formula & space group & theory & computed bandgap [eV] \\
\hline
WOCl3 & P42/mnm & r2SCAN+U+rVV10 & 0.97 \\
Ag4AuBr5 & R3m & HSE06 & 1.17 \\
OsNiRb2O6 & P-3m1 & HSE06 & 1.89 \\
NpCs2Br8 & C2/m & HSE06 & 2.71 \\
FeMnTiSb & F-43m & HSE06 & 0.00 \\
SnRb2Ge3O9 & P63/m & r2SCAN & 3.61 \\
Ir4V5Nb3B8 & Pm & r2SCAN & 0.00 \\
Sr8Si11 & Imm2 & HSE06 & 0.00 \\